First-principles data

With r²SCAN, we obtain for MoP (P63/mmc) (+2% equibiaxial strain in (0001), other strain components zero) a lowest optical phonon at the zone centre (negative if imaginary) of 156.7 cm⁻¹. Calculations on TiCr2NbO8 (C222) with SevenNet-l3i5 (machine-learned potential) yield a lowest optical phonon at the zone centre (negative if imaginary) of -256.1 cm⁻¹. With SevenNet-l3i5 (machine-learned potential), we obtain for InGa4P4Sb (Cm) a lowest optical phonon at the zone centre (negative if imaginary) of 66.06 cm⁻¹. Calculations on Mg2ZrSnO6 (R3) with rigid-ion Morse (force field) yield a lowest optical phonon at the zone centre (negative if imaginary) of 195.3 cm⁻¹. Calculations on Ca2AsI (P3m1) with GGA-PBEsol yield a lowest optical phonon at the zone centre (negative if imaginary) of 55.58 cm⁻¹, a mean electronic relative permittivity of 5.598, a long-wavelength refractive index (mean over directions) of 2.366 and a birefringence (extraordinary less ordinary index) of -0.156. With SevenNet-0 (machine-learned potential), we obtain for Ag2PbTe3 (Cmc21) a lowest optical phonon at the zone centre (negative if imaginary) of 16.60 cm⁻¹. Calculations on PdAuSn4 (P4/mmm) with PET-OMat-S (machine-learned potential) yield a lowest optical phonon at the zone centre (negative if imaginary) of 27.20 cm⁻¹. With PET-OMat-S (machine-learned potential), we obtain for IrAg2CuAl4 (P3m1) a lowest optical phonon at the zone centre (negative if imaginary) of 34.38 cm⁻¹. Calculations on FePt2Zn (P4/mmm) with GGA-PBEsol yield a lowest optical phonon at the zone centre (negative if imaginary) of 82.43 cm⁻¹. With GGA-PBEsol, we obtain for Ga2AlAs3 (I-4m2) (ε_biax = +2.4% in the (001) plane) a lowest optical phonon at the zone centre (negative if imaginary) of 75.08 cm⁻¹. With MACE-MPA-0 (machine-learned potential), we obtain for marcasite FeS2 (Pnnm) a lowest optical phonon at the zone centre (negative if imaginary) of 171.2 cm⁻¹. With PET-OMat-S (machine-learned potential), we obtain for Mo4CrMn3 (P4/mmm) a lowest optical phonon at the zone centre (negative if imaginary) of 79.00 cm⁻¹. With PET-OMat-S (machine-learned potential), we obtain for BaYSi4 (P6/mmm) a lowest optical phonon at the zone centre (negative if imaginary) of -88.26 cm⁻¹. Calculations on Mg3Hg2Te5 (I-4m2) with GGA-PBEsol yield a lowest optical phonon at the zone centre (negative if imaginary) of 20.47 cm⁻¹. Calculations on MoPtCo6 (P4/mmm) with PET-OMat-S (machine-learned potential) yield a lowest optical phonon at the zone centre (negative if imaginary) of 120.5 cm⁻¹. Calculations on C7H8O2Te (P-1) with rVV10 yield a lowest optical phonon at the zone centre (negative if imaginary) of 29.71 cm⁻¹. Calculations on CoNi5Al2 (I4/mmm) with GGA-PBEsol yield a lowest optical phonon at the zone centre (negative if imaginary) of 130.4 cm⁻¹. Calculations on Fe2NiB2 (P4/mbm) with GGA-PBEsol yield a lowest optical phonon at the zone centre (negative if imaginary) of 142.9 cm⁻¹. With r²SCAN, we obtain for Yb2PdAuSb2 (P-4m2) a lowest optical phonon at the zone centre (negative if imaginary) of 60.84 cm⁻¹. Calculations on C7H13Cl2N (P212121) (external pressure of 1 GPa) with r2SCAN+D3(BJ) yield a lowest optical phonon at the zone centre (negative if imaginary) of 30.31 cm⁻¹. Calculations on Nb6Mo (R-3) with GFN1-xTB (tight binding) yield a lowest optical phonon at the zone centre (negative if imaginary) of 87.53 cm⁻¹. With PET-OMAD-S+D3(BJ) (machine-learned potential), we obtain for LuCuP2Se6 (P-31c) a lowest optical phonon at the zone centre (negative if imaginary) of -62.41 cm⁻¹. Calculations on C4H5N3O2 (P1) (external pressure of 1.5 GPa) with rVV10 (remark: doubtful: it relaxed to a cell whose proportions differ from the given one's by over 8%) yield a lowest optical phonon at the zone centre (negative if imaginary) of 99.26 cm⁻¹. Calculations on Cu3Ga2Sb (P4/mmm) with PET-OMAD-S (machine-learned potential) (remark: doubtful: it relaxed to a cell whose proportions differ from the given one's by over 8%) yield a lowest optical phonon at the zone centre (negative if imaginary) of -47.20 cm⁻¹. With MACE-MPA-0 (machine-learned potential), we obtain for Ca8Bi3PO2 (Amm2) a lowest optical phonon at the zone centre (negative if imaginary) of 22.14 cm⁻¹. Calculations on Mg3Al2Se6 (R3) with PET-OMAD-S (machine-learned potential) yield a lowest optical phonon at the zone centre (negative if imaginary) of 52.48 cm⁻¹. Calculations on Ba5SrLa2Sn8 (I4/mmm) with PET-MAD-S 1.6 (machine-learned potential) yield a lowest optical phonon at the zone centre (negative if imaginary) of 27.14 cm⁻¹. Calculations on Mg2ZrCrN4 (P2/m) with PET-OMat-S (machine-learned potential) yield a lowest optical phonon at the zone centre (negative if imaginary) of -88.18 cm⁻¹. With WC, we obtain for Na2CAs2 (I4/mmm) a lowest optical phonon at the zone centre (negative if imaginary) of 27.12 cm⁻¹. Calculations on V2RhPt (Cmmm) with MACE-MPA-0 (machine-learned potential) yield a lowest optical phonon at the zone centre (negative if imaginary) of 83.23 cm⁻¹. Calculations on Nb3Cr (C2/m) with SevenNet-l3i5 (machine-learned potential) (remark: doubtful: it relaxed to a cell whose proportions differ from the given one's by over 8%) yield a lowest optical phonon at the zone centre (negative if imaginary) of 101.3 cm⁻¹. With HSE, we obtain for NbAl4 (I4/m) a lowest optical phonon at the zone centre (negative if imaginary) of 197.3 cm⁻¹.